Simulation summary

- D03 Fe3Co (Fm-3m, no. 225), dilute limit of Ag doping: r2SCAN solution energy of Ag 1.58 eV, enthalpy of solution of Ag at saturation 1.58 eV, ΔV per Ag atom 8.2 Å3
- Zr4CN3 (R-3m, no. 166), dilute limit of Ag doping: r2SCAN solution energy of Ag 2.59 eV, enthalpy of solution of Ag at saturation 2.59 eV, ΔV per Ag atom 2.6 Å3
- Hf8C4N (R-3m, no. 166), dilute limit of Ag doping: r2SCAN solution energy of Ag 2.45 eV, enthalpy of solution of Ag at saturation 2.57 eV, ΔV per Ag atom -0.5 Å3
- InSnSb (P3m1, no. 156), dilute limit of Ag doping: r2SCAN+rVV10 solution energy of Ag 0.10 eV, enthalpy of solution of Ag at saturation 0.10 eV, ΔV per Ag atom -9.8 Å3
- Zr4N (Cmce, no. 64), dilute limit of Ag doping: r2SCAN solution energy of Ag 1.36 eV, enthalpy of solution of Ag at saturation 1.64 eV, ΔV per Ag atom -5.5 Å3
- AlB2-type titanium diboride (P6/mmm, no. 191), dilute limit of Ag doping: r2SCAN solution energy of Ag 3.69 eV, enthalpy of solution of Ag at saturation 3.69 eV, ΔV per Ag atom 5.3 Å3
- Co7Ni (Fm-3m), dilute Ag solute: r2SCAN solution energy of Ag 1.59 eV, enthalpy of solution of Ag at saturation 1.59 eV, ΔV per Ag atom 6.8 Å3
- ordered W0.5Mo0.5 (Fd-3m, no. 227), dilute limit of Ag doping: r2SCAN solution energy of Ag 2.33 eV, enthalpy of solution of Ag at saturation 2.33 eV, ΔV per Ag atom 0.9 Å3
- Ti3SiN (Cmcm), dilute Ag solute: r2SCAN solution energy of Ag 0.61 eV, enthalpy of solution of Ag at saturation 0.64 eV, ΔV per Ag atom 6.2 Å3
- A15 triniobium germanide (Pm-3n, no. 223), dilute limit of Ag doping: r2SCAN solution energy of Ag 0.59 eV, enthalpy of solution of Ag at saturation 0.59 eV, ΔV per Ag atom 3.7 Å3
- rocksalt hafnium(III) nitride (Fm-3m, no. 225), dilute limit of Ag doping: r2SCAN solution energy of Ag 3.16 eV, enthalpy of solution of Ag at saturation 3.16 eV, ΔV per Ag atom 3.6 Å3